First-principles data

- CuNiO(SO4) (C2/c): r²SCANh volume 10.8 Å³ per atom
- rhombohedral La₂GeBr₂ (#166): rev-vdW-DF2 density 5.11 g/cm³, energy above competing phases -1 meV/atom
- rhombohedral intermetallic FeCo₂Ir₂ (#166): DFT-r2SCAN volume 12.8 Å³ per atom
- monoclinic sodium manganese chromium sulfide Na₃MnCrS₅ (#12): DFT-PBE density 3.00 g/cm³, energy above competing phases 8 meV/atom, cohesive energy 3.54 eV/atom
- tetragonal Si₅B₂S (#121): DFT-PBE bulk modulus 107 GPa
- ScCrS3 (R-3): DFT-r2SCAN theoretical least direct gap 1.31 eV
- Rb3Mn4F12 (Pmmm): DFT-r2SCAN (remark: the magnetic order is undecided) largest atomic moment 4.13 μB, magnetisation 0.78 T, size of the spin polarisation at Fermi level 100 %, lead of parallel spins over the best other order 5 meV per magnetic atom
- hexagonal Na₂BC₃N₃ (#189): DFT-r2SCAN net magnetic moment 0.00 μB per atom
- rhombohedral uranium boride UB (#166): DFT-r2SCAN formation energy -0.33 eV per atom
- MgNi4In (F-43m): DFT-r2SCAN density 7.89 g/cm³, energy above competing phases 23 meV/atom, cohesive energy 3.92 eV/atom, states at Fermi level 0.89 per eV per atom
- trigonal NaNi₂SbO₆ (#149): r²SCAN+U volume 12.7 Å³ per atom
- K3Fe4Ni2As6 (C2/m): DFT-r2SCAN volume 20.7 Å³ per atom